single interstitial Mo atom in a-Hf$_{2}$Si$_{2}$O$_{5}$N$_{2}$, total charge +4, E$_{F}$ halfway between the band edges, sample mean over cells with the metal at each cell's lowest-energy site; DD-PBE0 on r2SCAN geometries (remark: not checked against measurements; a learned potential made the glass); incorporation energy relative to an isolated Mo atom -2.45 eV
rhombohedral GeTe (space group R3m, rhombohedral), polar rhombohedral structure, shear on the (11-20) plane along [-1101], other stress components relaxed; PBEsol; shear force per unit deformed area at 7% shear strain 3.28 GPa; shear force per unit deformed area at 10.5% shear strain 3.80 GPa; shear force per unit deformed area at 12.2% shear strain 3.89 GPa; shear force per unit deformed area at 14% shear strain 3.85 GPa; shear force per unit deformed area at 17.5% shear strain 3.50 GPa
gas-phase oxidative addition Rh(acac)(cod) + N2H4 → Rh(acac)(NH2)2(cod), acac: acetylacetonate, cod: 1,5-cyclooctadiene; transition-state theory with Eckart tunneling on ωB97M-V//ωB97X-D3(BJ) (remark: this method missed its lab check on rates; spin-contaminated; may be far slower at low pressure); log₁₀ of the second-order rate constant (cm³ molecule⁻¹ s⁻¹) in the infinite-pressure limit at 100 °C -44.7; log₁₀ of the second-order rate constant (cm³ molecule⁻¹ s⁻¹) in the infinite-pressure limit at 200 °C -38.3; log₁₀ of the second-order rate constant (cm³ molecule⁻¹ s⁻¹) in the infinite-pressure limit at 300 °C -34.1; log₁₀ of the second-order rate constant (cm³ molecule⁻¹ s⁻¹) in the infinite-pressure limit at 400 °C -31.1
gaseous MgCp2, name: bis(cyclopentadienyl)magnesium; CCSD(T)//ωB97X-D3(BJ) (remark: not checked against measurements; the ion is at best metastable); EA_ad -0.32 eV; E(neutral) − E(anion) at the anion's equilibrium geometry 1.13 eV
hexagonal Ta$_{2}$AlC (space group P6$_{3}$/mmc, hexagonal), fluorine trapped by the tantalum vacancy, F coordination: 3 Al + 1 Ta; PBEsol on rescaled r2SCAN geometries (remark: not checked against measurements); interstitial F–vacancy binding energy without zero-point correction (positive = attractive) 0.88 eV; vacancy trap binding energy for the fluorine interstitial (attraction positive, r2SCAN ZPVE included) 0.87 eV
non-crystalline In–Ga–Zn oxide with [In]:[Ga]:[Zn] = 1:1:4, Zn atom (bonded to 4 O; 3.29 Å from the defect) at an O vacancy with one H 3.8 Å away (charge -1; as H on metal; the missing O was bonded to 1 In, 1 Ga and 2 Zn; the metals nearest to the vacant site are Zn at 1.6 Å, In at 1.6 Å, Zn at 2.1 Å, Zn at 2.4 Å and Ga at 2.9 Å); LAK on r2SCAN geometries (remark: such values missed their lab check; a learned potential made the glass; it may ionize in a larger cell; metals trap two of the electrons, and in HSE06 such forms are almost never as stable as charge +1); C_Q(⁶⁷Zn) 13.4 MHz
bare rutile TiO2(110), ordered monolayer of the phosphonic acid C11H23O3P (R-PO(OH)2 → RPO3H* + H*, R = undec-10-enyl, H* on a surface anion), 2.61 molecules per nm², 1 per cell; r2SCAN+rVV10 on rev-vdW-DF2 geometries (remark: this kind of calculation missed its lab check; sensitive to the slab's thickness; such changes were mostly too negative); work function change upon coating (vacuum level shift, no band bending) -1.02 eV
clean palladium (111) surface, ordered monolayer of the phosphonic acid C18H39O3P (R-PO(OH)2 → RPO3H* + ½ H2, R = octadecyl), molecules packed at 5.09 per nm², 1 to a cell; BEEF-vdW on rev-vdW-DF2 geometries (remark: this kind of calculation missed its lab check; r2SCAN+rVV10's magnetism here may be an artefact; such changes were mostly too negative); work function change upon coating -1.42 eV